EAM (force field) gives the Fe-Pd-Ni compound FePdNi (space group I4mm) an elastic-constant Debye temperature TD of 294.9 K.

HSE06 gives Pb2CaB6O12 (space group R-3) a theoretical Eg (direct) of 6.088 eV and a 50th-percentile optical transition energy of 10.78 eV.

HSE06 gives Mg3TeSe2 (space group Immm) a theoretical band-gap energy of 1.53 eV.

HSE06 predicts that Rb2NiF5 (rubidium nickel fluoride) (space group P4/mmm) (ferromagnetically ordered) has a highest spin magnetic moment among all atomic sites of 0.927 μ_B.